Simulation summary

formula; symmetry; system; functional; remark; result
F₂TeTh; Pmmn; -; r²SCAN; doubtful; hole effective mass (harmonic mean over directions) 0.464 m_0
CuSnTe₃Tl; P2₁/m; -; PBEsol; -; mean distance between the thallium site and the 6 closest atoms 3.284 Å
GeMn₂W; P4/mmm; -; PBEsol; -; V/N 12.4 Å3/atom
AuCsTe₃U; Cmcm; +2.4% equibiaxial strain in (010); PBEsol; -; "maximum distance from Au to its first-shell neighbors 2.772 Å; perpendicular strain ε⊥ along the (010) normal -2.489 %"
HgO₈S₂Sr; R-3; -; r2SCAN+rVV10; doubtful; hole effective mass (harmonic mean over directions) 2.512 m_0
MnPt2Pd8; C2/m; no spin; r²SCAN; -; calculated band gap Eg 0.00 eV
Ag₂BiIn₅Ni₂; P3m1; +3% equibiaxial strain in (0001); BEEF-vdW; -; DOS near EF (about ±0.2 eV) 0.462 states/eV per atom
MoPt₂Se₈V; P2; -; PBEsol+DMFT; -; "largest persistent d-electron local moment in the paramagnet 0.976 Bohr magnetons; largest instantaneous d-shell magnetic moment 2.039 Bohr magnetons; m*/m_band 1.920"